DFT results

At the r2SCAN level, KNH₂SO₃ (Pbcm) shows an isochoric specific heat at 298 K of 0.834 J/(g K).

At the r²SCAN+rVV10 level, NaCl-type RbH shows a highest phonon frequency of 766 cm-1, a highest longitudinal phonon frequency at gamma of 766 cm-1, a mean phonon frequency of 322 cm-1, a Debye temperature of the mean phonon frequency of 618 K, a widest phonon gap of 376 cm-1 and a zero point energy of 59.9 meV/atom.

According to r²SCAN+U, tetragonal MgMn₂O₄ has a rms displacement at 298 K (Mg, c) of 0.075 Å, a rms displacement at 298 K (Mg, perpendicular to c) of 0.073 Å, a rms displacement at 298 K (Mn, c) of 0.077 Å, a rms displacement at 298 K (Mn, perpendicular to c) of 0.061 Å, a rms displacement at 298 K (O, c) of 0.084 Å and a rms displacement at 298 K (O, perpendicular to c) of 0.070 Å.

According to r2SCAN, rhombohedral perovskite LaGaO₃ has an electron Frohlich coupling of 1.87, an electron polaron binding of 124 meV, an electron polaron mass of 0.70 m_e, a hole Frohlich coupling of 3.50, a hole polaron binding of 239 meV and a mean longitudinal polar phonon of 65 meV.

According to HSE06+SOC, holes in Sr2Pt3O8 (C2/m) has a Seebeck coefficient at 300 K (doping 1e+18 per cm³) of 676 μV/K, a Seebeck coefficient at 300 K (doping 1e+19 per cm³) of 477 μV/K, a Seebeck coefficient at 300 K (doping 1e+20 per cm³) of 280 μV/K and a Seebeck coefficient at 300 K (doping 1e+21 per cm³) of 98 μV/K.

At the r2SCAN level, Zn₂P₂S₇ (C2) (remark: signs depend on the cell's orientation) shows a piezoelectric strain coefficient (d34) of -6.1 pC/N and a piezoelectric strain coefficient (d36) of -1.2 pC/N.

According to r2SCAN, Ca₅Zr₃F₂₂ (P2₁2₁2) has a refractive indices for light polarised (along a) of 1.589, a refractive indices for light polarised (along b) of 1.567 and a refractive indices for light polarised (along c) of 1.557.

At the HSE06+SOC level, BaCuN (C2/c) shows a undoped Seebeck coefficient (third, 300 K) of -556 μV/K, a undoped Seebeck coefficient (third, 600 K) of -318 μV/K and a undoped Seebeck coefficient (third, 900 K) of -245 μV/K.

According to r2SCAN, CuAlTeSe (Cc) (remark: signs depend on the cell's orientation) has a second-harmonic coefficient (d32) of 17.0 pm/V, a second-harmonic coefficient (d31) of -15.7 pm/V, a second-harmonic coefficient (d13) of -11.3 pm/V, a second-harmonic coefficient (d12) of -5.89 pm/V, a second-harmonic coefficient (d11) of -4.83 pm/V and a second-harmonic coefficient (d33) of 1.83 pm/V.

According to r2SCAN, PbTiO₃ (P2/c) has a strongest infrared line of 660 cm-1, a strongest infrared line's intensity of 2373 km/mol, a total infrared intensity of 6884 km/mol and a highest polar longitudinal frequency of 915 cm-1.

At the HSE06+SOC level, p-type conduction in PbSe₂ (I4/mcm) shows a Seebeck coefficient at 900 K (doping 1e+18 per cm³) of -44 μV/K, a Seebeck coefficient at 900 K (doping 1e+19 per cm³) of -23 μV/K, a Seebeck coefficient at 900 K (doping 1e+20 per cm³) of 120 μV/K and a Seebeck coefficient at 900 K (doping 1e+21 per cm³) of 78 μV/K.

According to HSE06, SrPdIrO₆ (P3̄1c) has an electronic permittivity of 6.76, a refractive index of 2.60, a birefringence of 0.952, a reflectance below the gap of 0.198 and an electronic polarisability of 19.7 Å³ per formula unit.